Calculated properties

| Crystal | Symmetry | System | Functional | Remark | Result |
|---|---|---|---|---|---|
| bare tetragonal W₂N(001), of the β-Mo₂N type | - | ordered monolayer of the carboxylic acid C5H10O2 (R-COOH → RCOO* + ½ H2, R = butyl), surface density 3.64 molecules per nm², 2 in each cell | BEEF-vdW on rev-vdW-DF2 geometries | this kind of calculation missed its lab check; such changes were mostly too negative | coating-induced work function change -1.33 eV |
| inward H transport at the C54-TiSi₂(131) surface terminated by both Si and Ti | - | axes a < b < c, the most weakly bound atom of an adsorbed layer of 9.5 H atoms/nm² (7 per cell), with the others left on the surface, from its most stable site up to 2.15 Å deep to that 2.15 to 4.3 Å deep, no tunneling | BEEF-vdW + harmonic transition-state theory on rescaled rev-vdW-DF2 geometries and vibrations | not checked against measurements | log10 k (k in s⁻¹) at 200 °C 8.0; log10 k (k in s⁻¹) at 300 °C 8.8; log10 k (k in s⁻¹) at 400 °C 9.5 |
| SiF₄ adsorbed on fluorinated bixbyite In₂O₃(111) with 3.4 bridging F per nm² | - | not dissociated, surface concentration 0.56E14 cm-2 | r2SCAN+rVV10 | a bond of the surface opens | q_ads (Bader, net) 0.01 e; shift in the local vacuum level above the surface upon adsorption 0.72 eV |
| SiH₃SiHSiH₃ adsorbed on the Ni/Si-terminated (111) surface of NiSi at an acetylacetonate precoverage of 1.9 nm⁻² | - | 1.54 nm² cell, acac: acetylacetonate | rev-vdW-DF2 | this method missed its lab check on clean surfaces; the clean surface's cell may differ in width | E_ads − E_ads(clean surface), positive if weaker 0.21 eV |
| pristine Ir(111) slab | - | band of the Ir-H stretch of IrH bonded to 9 Ir (2 modes per cell) at the reacting site after the step H2 → H* + H* (H2 dissociates at a bond to H), lateral cell size 1.0 nm² | r2SCAN+rVV10 | not checked against measurements; the product may have lower forms | integrated IR absorption intensity per cell, polarised along the surface normal 0.5 km/mol |
| diamond(111):H at one monolayer, one H bonded to each outermost C atom | - | etch step (*C)3CH + HF(g) → (*C)2CHF + *CH (HF breaking the C-C back bond), periodic slab with a lateral area of 0.88 nm² | HSE06-D3(BJ)//r2SCAN+rVV10 with a ωB97M-V cluster correction | not checked against measurements | adsorption energy of the pre-reaction complex (negative if exothermic) -0.10 eV; ΔE (separated reactants → product) 5.06 eV |
| monoclinic Ga₂O₃ | - | nearest-neighbor N_{O}–Ge_{Ga} pair, charge +1, spin 1/2, on the Ga site with 4 O at a mean 1.84 Å and the O site with 3 Ga at a mean 1.87 Å, about C1 symmetry, nucleus: Ga with 4 O at 1.82 to 1.87 Å, 3.39 Å from the atom with the most spin | DFT-HSE06 | the isotropic part lacks core polarization | A_iso(⁶⁹Ga) -7.79 MHz; anisotropic part (A∥ − a_iso)/2 of the ⁶⁹Ga hyperfine interaction 0.40 MHz |
| aqueous conversion of [Co(H3SiO4)(OH)(H2O)4]⁺ (octahedral, singlet, ligand bound by 1 O, protonated at O ×3) to [Co(H3SiO4)(OH)(H2O)3]⁺ (trigonal bipyramidal, quintet, ligand bound by 1 O, protonated at O ×3) | - | balanced by liquid water; ligand, in any protonation state: silicate | PBE0-D3(BJ)/SMD//B3LYP-D4 with no outer waters | not checked against measurements | change in standard Gibbs free energy at 25 °C -30.5 kJ/mol |
| SiC | F-43m | interstitial Li at the C core of the 30° Shockley partial, Burgers vector 1/6⟨112⟩, line along ⟨110⟩, glide plane (111), core structure: glide set, with its core atoms paired along the line, one defect per 12.3 Å of line | HSE06 on r2SCAN geometries | not checked against measurements | most stable charge state at the dislocation core with the Fermi level at mid-gap 1 e; lowest-formation-energy charge state in the bulk crystal, EF at midgap 1 e; charge transition level ε(+1/-1) at the dislocation core, relative to the bulk VBM 1.60 eV |
| single O vacancy near where noncrystalline Al₂O₃ meets the (112̄0) face of ZnO | - | site with bonds to 4 Al in the amorphous Al₂O₃ layer, 3.1 Å from interface 1, EF at the top of the ZnO valence band, with respect to O₂ molecules | DFT-r2SCAN | one site in one model; a lower structure may be missing; not checked against measurements | formation energy, charge state +2 0.20 eV |
| H₂/In₀.₅Ga₀.₅As(110), clean surface | - | not dissociated, surface concentration 0.69E14 cm-2 | r2SCAN+rVV10 | the alloy is an ordered stand-in | q_ads (Bader, net) -0.01 e; shift in the local vacuum level above the surface upon adsorption -0.05 eV |
| polar o-HfO₂ with 6.25% of the cations replaced by Ag and 4.69% of the O sites left vacant as compensation | - | fully relaxed, one Hf₃₀Ag₂O₆₁ SQS, uniform switching through the tetragonal P4_2/nmc structure | DFT-PBEsol | not checked against measurements; the tetragonal structure is no minimum here, so the path may pass by others | ΔEsw (switching barrier) 30.6 meV per formula unit; energy difference between the reversed and initial states at fixed dopant positions 11.5 meV per formula unit; Ps = ΔP/2 along the c axis 40.4 μC/cm² |
| bare rhodium (111) facet | - | etch step CCl4(g) → CCl3 (on 2 Rh) + Cl (on 3 Rh), where the CCl3 is held only through its Cl, with no bond from its C to the surface (CCl4 breaking its C-Cl bond), lateral cell area of 0.99 nm² | r2SCAN+rVV10 | not checked against measurements; r2SCAN+rVV10's magnetism here may be an artefact | adsorption energy of the unreacted molecule (negative = exothermic) -1.29 eV |
| migration of Mg along a Σ3 [11̄0](111) symmetric tilt grain boundary in fcc-Cu | - | - | RPBE | the same calculation in r2SCAN missed its lab check | segregation energy from the energetically most favorable site in bulk copper (negative if exothermic) 0.00 eV |
| bare Ta(110) | - | ordered monolayer of the alcohol C10H5F17O (R-OH → RO* + ½ H2, R = 1H,1H,2H,2H-perfluorodecyl), 2.61 molecules per nm², 1 per cell | optB88-vdW on rev-vdW-DF2 geometries | this kind of calculation missed its lab check; such changes were mostly too negative; noisy by about 0.05 eV | coating-induced work function change -0.81 eV |
| the transition state in the aqueous cleavage of the In-O bond of In(OH)2(H2O)-OSn(OH)3 (a cluster model of an oxide of In, Ga, Zn or Sn, such as IGZO or ITO) by OH⁻ | - | 3 further explicit waters, etchant at 1 mol/L, hydrolysis; at this point: In-O breaks and H transfer | B3LYP-D4/C-PCM | - | indium–oxygen separation along the bond to the leaving group 3.053 angstrom; unsigned wavenumber of the imaginary mode 45 cm-1 |
| rutile TiO₂ | P4₂/mnm, tetragonal | Fe_{Ti}, total magnetic moment 4 μB for q = +2 and 3 μB for q = +1 | DFT-HSE06 | one charge is never the lowest (negative U); the spin is unsure; depends on the cell's size | configuration-coordinate difference ΔQ between the q = +2 and q = +1 equilibrium geometries 2.61 amu^½ Å; maximum atomic displacement between charge states +2 and +1 0.19 angstrom |
| product complex of the vapor-phase ligand redistribution Ga(CH₃)₂F + Al(CH₃)₃ → Ga(CH₃)₃ + Al(CH₃)₂F | - | multiplicity = 1 | PBE0-D3(BJ)//ωB97X-D3(BJ) | not checked against measurements | ΔH(298 K) relative to separated reactants -146.7 kJ/mol |
| B transport along the (101̄2)/[12̄10] symmetric tilt grain boundary in hexagonal close-packed Ru | - | - | RPBE | the same calculation in r2SCAN missed its lab check | segregation energy from the energetically most favorable site in bulk ruthenium (negative if exothermic) -0.86 eV |
| diamond cubic Si | Fd-3m | S on Si's site next to interstitial F, net spin 0 μB at charge +1 and 1 μB at charge 0 | DFT-HSE06 | it has rearranged away from the named sites; depends on the cell's size; from an extrapolated curve; such barriers missed their lab check, and real ones can be far lower | Eb,n (classical, CC diagram, q = +1 before capture) 0.03 eV |
| SiO₂(101) (α-cristobalite, 4.9 single silanols/nm²) | - | band of the antisymmetric N-C stretch of CH3 bonded to N (mixed with the rock of CH3 bonded to N; one mode per cell) at the reacting site after the step O-H* + SiMe2(NMe2)2 → O-SiMe2(NMe2)* + HNMe2, lateral cell size 1.6 nm² | DFT-PBEsol | such values missed their lab check in r2SCAN+rVV10; the product may have lower forms | harmonic frequency 1137 cm-1 |
| a-InGaO (In:Ga = 1:5) | - | O atom (bonded to 3 Ga; 2.83 Å from the defect) at an O vacancy (charge +2; the missing O was bonded to 3 Ga; nearest metals Ga at 1.8 Å, Ga at 1.9 Å, Ga at 3.3 Å, Ga at 3.5 Å and Ga at 3.6 Å) | HSE06 on r2SCAN geometries | such values missed their lab check; a learned potential made the glass; includes a lasting rearrangement of the glass | oxygen-17 quadrupolar coupling C_Q 5.00 MHz |
| HfZrO4 | Pc | Co on Hf's site, polar orthorhombic phase, Hf and Zr in alternate (001) planes, charge -2, spin 3/2, about C1 symmetry, nucleus: O with 1 Zr at 2.05 Å, 1 Hf at 2.07 Å and 1 Co at 2.08 Å, 2.08 Å from the atom with the most spin | r2SCAN on HSE06 geometries | - | e²qQ/h for ¹⁷O 1.70 MHz; local spin population from Voronoi analysis 0.042 electrons |
| the gas-phase silylation Ti(CH3)2Cp2 + SiH4 → Ti(SiH3)(CH3)Cp2 + CH4 | - | - | transition-state theory with Eckart tunneling on PBE0-D3(BJ)//ωB97X-D3(BJ) | not checked against measurements | log10 k_HPL at 100 °C (k in cm³/molecule/s) -28.4; log10 k_HPL at 200 °C (k in cm³/molecule/s) -25.5; log10 k_HPL at 300 °C (k in cm³/molecule/s) -23.6; log10 k_HPL at 400 °C (k in cm³/molecule/s) -22.2 |
| InGaZnO₄ | P2/m, monoclinic | nearest-neighbor V_{In}–N_{O} pair, Ga and Zn ordered in rows, charge -1, spin 1/2, on the In site with 6 O at a mean 2.19 Å and the O site with 1 Ga and 3 In at a mean 2.15 Å, about C1 symmetry, nucleus: Zn with 4 O at 1.93 to 2.10 Å, 2.92 Å from the atom with the most spin | DD-PBE0 on HSE06 geometries | this charge is never the stable one | ⁶⁷Zn electric quadrupole coupling e²qQ/h 21.0 MHz; local spin population from Voronoi analysis 0.001 electrons |
| aqueous cleavage of the Si-O bond of Si(C(CH3)3)(CH3)2-OSiH3 (a cluster model of a silylated oxide or low-k film) by acid hydrolysis with H3O⁺ | - | with 3 extra water molecules treated explicitly, 1 mol L⁻¹ etchant, direct pathway involving no adduct | LC-ωPBE-D3(BJ)/SMD//B3LYP-D4 | this method missed its lab check; the change with temperature is unreliable; probably too high, as the hydronium must stay beside the bond | log10 of the pseudo-first-order Eyring rate constant per bond in s⁻¹ at 80 °C and 1 mol/L etchant -5.6; log10 of the pseudo-first-order Eyring rate constant per bond in s⁻¹ at 160 °C and 1 mol/L etchant -3.9 |
| V_O defect in the interface region of Al₂SiO₅ on GaN(0001) | - | a-Al₂SiO₅/GaN(0001) (Ga face) interface 1, site in the a-Al₂SiO₅ 0.8 Å from the interface, 2 Al + 1 Ga neighbours | HISS | one site in one model; a lower structure may be missing; the same calculation in HSE06 missed its lab check | U_eff (q = +1) 0.34 eV |
| transition state for the gas-phase ligand-exchange reaction AlH(CH₃)₂ + SiH(CH₃)₃ → AlH₂(CH₃) + Si(CH₃)₄ | - | on the singlet surface | ωB97X-D3(BJ) | - | imag. freq. (abs. value) 270 cm-1; d(Al–Si) of the additional bond between the reactants 2.68 angstrom; Mayer bond order of the additional Al–Si bond between the two reactants 0.28; q_Hirshfeld (first reactant fragment) -0.08 e |
| abstraction AlH(CH₃)₂(g) + O(g) → AlH(CH₂)(CH₃)(g) + OH(g) | - | - | ωB97X-D3(BJ) | - | Hirshfeld partial charge on the Al atom of the first product 0.52 e; newly formed O–H bond distance in product 2 0.98 angstrom; O–H Mayer bond order in the second product (new bond) 0.99; Hirshfeld charge on O in the second product -0.17 e |
| sphalerite-type CdTe | - | Au_{Cd}, total magnetic moment 1 μB for q = 0 and 0 μB for q = -1 | HISS | - | configuration-coordinate difference ΔQ between the q = 0 and q = -1 equilibrium geometries 3.92 amu^½ Å; maximum atomic displacement between charge states 0 and -1 0.09 angstrom |
| rock salt Zn0.67Mg0.33O with S on 2.08% of the anion sites | - | zero pressure, one Zn₃₂Mg₁₆O₄₇S SQS | DFT-r2SCAN | not checked against measurements | a 4.268 angstrom |
| bare InAs(111)B surface in its (2×2) phase | - | reaction Zn(C2H5)2(g) → ZnC2H5* + C2H5* (dissociative adsorption) at two atoms of one trimer (bare As and bare As), 1.92 nm² slab cell | r2SCAN+rVV10 | not checked against measurements | precursor-state adsorption energy before reaction (negative = bound) -0.66 eV; reaction energy ΔE, separated reactants → product -1.28 eV |